First-principles data

amorphous InGaZnO4, O atom (neighbours Zn at 1.94 Å (which has 5 O), Ga at 1.95 Å (5 O), Ga at 2.02 Å (5 O), Zn at 2.08 Å (5 O)), defect-free, quenched sample 6, 1 eV broadening, energy scale calibrated to ZnO's measured peak / LAK with a full core hole on r2SCAN geometries (remark: such values missed their lab check; a learned potential made the glass) / E$_{onset}$ (O K-edge, σ = 0.25 Mb) 532.59 eV / center of gravity of the O K-edge absorption from 528 to 548 eV 539.10 eV / oxygen K-edge absorption peak energy (1st of 2 peaks) 534.8 eV / O K-edge XAS peak position (peak 2 of 2) 541.5 eV